First-principles data

* loss of one H atom from adsorbed CH3NH to the Mo(111) surface, leaving CH3N* and H*: optB88-vdW//rev-vdW-DF2 (remark: the same calculation in rev-vdW-DF2 missed its lab check) activation energy (Ea) relative to the adsorbed reactant state 1.04 eV
* loss of one H atom from adsorbed Ru(C2H5)F4 to the Ru(0001) surface, leaving Ru(C2H4)F4* and H*: optB88-vdW//rev-vdW-DF2 (remark: the same calculation in rev-vdW-DF2 missed its lab check) activation energy (Ea) relative to the adsorbed reactant state 0.83 eV
* the reaction SiH3N(C(CH3)(NCH3))(CH3)* → SiH2N(C(CH3)(NCH3))(CH3)* + H* on Ni/Si-terminated NiSi(111): rev-vdW-DF2 (remark: this method missed its lab check; the barrier may be too low, as DFT didn't follow the whole path; it probably has a faster way to split) activation energy (Ea) relative to the adsorbed reactant state 0.10 eV, transition-state level on the energy profile, with the gas-phase reactant as zero -2.27 eV
* surface reaction CH3Cl* → CH3* + Cl* on the Si-terminated MnP-type RhSi(011) surface (axes b < a < c): RPBE//rev-vdW-DF2 activation energy (Ea) relative to the adsorbed reactant state 0.85 eV, transition-state level on the energy profile, with the gas-phase reactant as zero 0.92 eV
* the reaction SiClF* → SiCl* + F* on Si-terminated IrSi(011) (axes b < a < c): rev-vdW-DF2 (remark: this method missed its lab check) activation energy (Ea) relative to the adsorbed reactant state 0.41 eV
* SiF4(ads) → SiF3(ads) + F(ads) on Ti5Si3(0001) with mixed Si/Ti termination: r2SCAN+rVV10//rev-vdW-DF2 (remark: the same calculation in rev-vdW-DF2 missed its lab check; run without spin, with rev-vdW-DF2's change with spin added; the program warned about an electronic state; the barrier may be too low, as DFT didn't follow the whole path) activation energy (Ea) relative to the adsorbed reactant state 0.17 eV, transition-state level on the energy profile, with the gas-phase reactant as zero -1.46 eV
* C–C bond cleavage in C2* to give 2 C* on Cu(111): r2SCAN+rVV10//rev-vdW-DF2 (remark: the same calculation in rev-vdW-DF2 missed its lab check; only an estimate, as no saddle converged; the top lies below the separated reactants or products) activation energy (Ea) relative to the adsorbed reactant state 2.83 eV
* CNH* → CN* + H* step on ruthenium/silicon-terminated CsCl-type RuSi(110): RPBE//rev-vdW-DF2 activation energy (Ea) relative to the adsorbed reactant state 1.40 eV
* CH2OH* → CHOH* + H* on the Al-terminated Al3Ta(110) surface: RPBE//rev-vdW-DF2 activation energy (Ea) relative to the adsorbed reactant state 1.79 eV
* Mo(HI)(NH)I2* dissociation to Mo(NH)I2* + HI* on β-Mo2N(001) (Mo/N termination): RPBE//rev-vdW-DF2 (remark: a bond is so stretched that an adsorbate may be little more than its pieces; the program warned about an electronic state; the path may not begin at the reactant's pose; only an estimate, as no saddle converged) activation energy (Ea) relative to the adsorbed reactant state 0.26 eV
* splitting of adsorbed SiI into iodine and silicon adatoms on the nickel-terminated (100) face of delta-phase Ni2Si (axes chosen so that b < a < c): rev-vdW-DF2 (remark: this method missed its lab check; a bond is so stretched that an adsorbate may be little more than its pieces) activation energy (Ea) relative to the adsorbed reactant state 0.17 eV
* the reaction BH2OC(CH3)(CHC(CH3)(O))* → acac* + BH2* on Co(0001), acac: acetylacetonate: r2SCAN+rVV10//rev-vdW-DF2 (remark: the same calculation in rev-vdW-DF2 missed its lab check) activation energy (Ea) relative to the adsorbed reactant state 0.87 eV, transition-state level on the energy profile, with the gas-phase reactant as zero -1.03 eV
* SiI3OC(CH3)(CHC(CH3)(O))* → acac* + SiI3* on the Si-terminated CoSi2(111) surface, acac: acetylacetonate: rev-vdW-DF2 (remark: this method missed its lab check; a lower, chelated state may have been missed; only an estimate, as no saddle converged) activation energy (Ea) relative to the adsorbed reactant state 0.59 eV
* reaction Ir(EtCp)(chd)* → Ir(cyclo[CH2CHCHCHCHCH])(EtCp)* + H* on Ir(111) precovered with 7.4 O per nm², 1.61 nm² cell, chd: 1,3-cyclohexadiene: RPBE//rev-vdW-DF2 (remark: includes a transfer of charge that depends on the cell, and is probably overstated; an adsorbed state may be short-lived; the reactant is unbound in this method, so this means little) activation energy (Ea) relative to the adsorbed reactant state 0.70 eV
* SiF2I_ads → SiF2_ads + I_ads on silicon-terminated tetragonal MoSi2(112): RPBE//rev-vdW-DF2 (remark: further bonds break past the saddle) activation energy (Ea) relative to the adsorbed reactant state 0.82 eV
* the reaction SiClF3* → SiF3* + Cl* on Si-terminated Mo5Si3(110): RPBE//rev-vdW-DF2 (remark: the reactant is unbound in this method, so this means little) activation energy (Ea) relative to the adsorbed reactant state 0.81 eV